First-principles data

Heusler Co2VAl, double counting: fixed, bands: r2scan, kelvin: 1100
functional: r2SCAN+DMFT at 1100 K with a fixed double counting, paramagnetic, with an assumed rate for phonons
paramagnet's resistivity at 1100 K by DMFT: 163 μΩ cm